DFT results

gamma-ZrH / r2SCAN+rVV10 (remark: doubtful: it includes the strain energy of another functional's geometry) / energy of formation: -0.5 eV per atom